[MGGAC] BaGa2Al4 in Cmmm, (100) surface, 9.0 Å film: work function Φ = 3.66 eV
[DFT-PBEsol] Sc6GeTe3S2 in C2, No. 5: K0 = 79 GPa
[DFT-HSE06] La4SnPTe2 in P2/m, No. 10: density of states N(E) averaged over approximately EF ± 0.4 eV = 0.287 states/eV per atom
[DFT-r2SCAN] TiPt in P4/mmm, No. 123: density of states N(E) averaged over approximately EF ± 0.2 eV = 0.983 states/eV per atom, average Fermi velocity = 4.190 10⁵ m/s